DFT results

4H-Ag (No. 194), bismuth substitutional (Bi_Ag) (site 1 of 2), substituted fraction x = 1/48; LDA (remark: doubtful: it includes the strain energy of another functional's geometry); substitution energy 0.59 eV
Y4Zn3Al (No. 47), substitutional hafnium on the yttrium site (Hf_Y) (next to 2 Al and 6 Zn), substituted fraction x = 1/16; r2SCAN; substitution energy 0.73 eV